First-principles data

Task: estimate the ωB97X-D3(BJ) result for gaseous CoOF⁺ (quartet, cation of: fluorooxocobalt) (remark: a ground state's spin is unsure).
Answer: Hirshfeld charge q(Co) 1.08 e, Hirshfeld charge q(O) 0.03 e, Hirshfeld charge q(F) -0.11 e, Hirshfeld spin population on the Co atom 2.99, Hirshfeld spin population on the O atom -0.34 and Hirshfeld spin population on the F atom 0.35

Q: What does ωB97X-D3(BJ) give for gaseous CoCl(CO)2⁺ (quartet, cation of: dicarbonylchlorocobalt)?
A: The Hirshfeld charge q(Co) is 0.53 e, the Hirshfeld charge q(Cl) is -0.11 e, the charge per CO ligand (Hirshfeld) is 0.29 e, the Hirshfeld spin population on the Co atom is 2.62, the Hirshfeld spin population on the Cl atom is 0.28 and the spin population per CO ligand (Hirshfeld) is 0.05.

Task: estimate the ωB97X-D3(BJ) result for gaseous CoCl2(py)⁻ (triplet, anion of: dichloro(pyridine)cobalt).
Answer: Hirshfeld charge q(Co) -0.06 e, net charge on each Cl atom from Hirshfeld population analysis -0.47 e, Hirshfeld charge on the pyridine ligand 0.00 e, Hirshfeld spin population on the Co atom 1.93, Hirshfeld spin population ρ_spin of each Cl 0.04 and Hirshfeld spin population on the pyridine ligand 0.00

Task: estimate the ωB97X-D3(BJ) result for gaseous Co(CO)2(NO)(NH3) (name: amminedicarbonyl(nitrosyl)cobalt).
Answer: Hirshfeld charge q(Co) 0.02 e, charge per CO ligand (Hirshfeld) -0.04 e, Hirshfeld charge on the nitrosyl ligand -0.21 e and sum of Hirshfeld atomic charges over the NH3 ligand 0.26 e

Q: What does ωB97X-D3(BJ) give for gaseous CoCp⁺ (quartet, cation of: (cyclopentadienyl)cobalt)?
A: The Hirshfeld charge q(Co) is 0.71 e, the Hirshfeld partial charge on the cyclopentadienyl (Cp) ligand is 0.29 e, the Hirshfeld spin population on the Co atom is 2.53 and the Hirshfeld α − β electron population of the cyclopentadienyl ligand is 0.47.

Task: estimate the ωB97X-D3(BJ) result for gaseous CoMe(CO)2⁺ (doublet, cation of: dicarbonyl(methyl)cobalt) (remark: a ground state's spin is unsure).
Answer: Hirshfeld charge q(Co) 0.42 e, total Hirshfeld charge of the methyl group 0.13 e, lowest net charge of one carbonyl ligand from Hirshfeld population analysis 0.22 e, most positive carbonyl ligand charge (Hirshfeld) 0.23 e, Hirshfeld spin population on the Co atom 1.25 and Hirshfeld spin population on the methyl ligand -0.22

Task: estimate the ωB97X-D3(BJ) result for gaseous CoH(CO)2 (name: dicarbonylhydridocobalt).
Answer: Hirshfeld charge q(Co) 0.11 e, Hirshfeld charge q(H) -0.19 e, charge per CO ligand (Hirshfeld) 0.04 e, Hirshfeld spin population on the Co atom 1.99, Hirshfeld spin population on the H atom 0.02 and min. Hirshfeld spin on one CO ligand -0.01

Q: What does ωB97X-D3(BJ) give for gaseous Co(NH2)2 (name: diamidocobalt)?
A: The Hirshfeld charge q(Co) is 0.47 e, the Hirshfeld q(NH2) per ligand is -0.23 e, the Hirshfeld spin population on the Co atom is 2.68 and the Hirshfeld spin population of each amido (NH₂) group is 0.16.